First-principles data

At the G0W0+BSE level, B4PN3 (Imm2) shows a lowest direct exciton binding energy of 0.344 eV, a lowest bright exciton energy of 3.221 eV and a BSE refractive index at 589 nm of 2.478. According to HSE06, K2CrO2 (P-3m1) (remark: without LO-TO splitting) has a highest phonon wavenumber at q = 0 (without LO–TO splitting) of 574 1/cm. At the r2SCAN level, Cs3KLi2P2 (Pm) (+2.25% shear strain between [001] and [010]) (remark: without LO-TO splitting) shows a highest phonon wavenumber at q = 0 (without LO–TO splitting) of 514 1/cm. According to PBEsol, TaNb2Si2 (P4/mbm) has a C33 of 315.9 GPa, a C44 of 142.4 GPa, a maximum zone-centre phonon frequency ω_max of the modelled cell of 474.2 1/cm, a ν_VRH of 0.254, a longitudinal sound velocity vl (polycrystalline) of 6.473 km/s and a polycrystalline transverse sound velocity of 3.720 km/s.